Computed values

At the HSE06 level, the (11-20) facet of rhombohedral BaSrPdGa (R3m) (4.4 Å thick) shows a DOS near E_F (about ±0.2 eV) of 0.562 states/eV per atom.
According to r²SCAN, the (101) facet of tetragonal Y6In3O2 (I4/mmm) (9.1 Å thick) has a DOS near E_F (about ±0.2 eV) of 0.679 states/eV per atom.
At the WC level, the (110) facet of cubic LiCu2Si (Fm-3m) (8.0 Å thick) shows a DOS near E_F (about ±0.2 eV) of 0.319 states/eV per atom.
At the rMS-RPBEl level, a (10-10) film of ZrAuIn (about 12 Å thick (on the ordered crystal's own axes)) shows a DOS near E_F (about ±0.2 eV) of 0.752 states/eV per atom.